First-principles data

Within r2SCAN on HSE06 geometries, the O-Te pair (O_P–Te_P) in zinc-blende gallium phosphide in F4̄3m (charge +1, spin 1/2, about C1 symmetry, nucleus: P with 4 Ga at 2.34 to 2.36 Å, 2.36 Å from the atom with the most spin) (remark: this charge is never the stable one; the isotropic part lacks core polarization) is found to have an isotropic hfcc a(³¹P) of 83.0 MHz and a ³¹P anisotropic hyperfine coupling constant b (A∥ = a + 2b) of 13.3 MHz.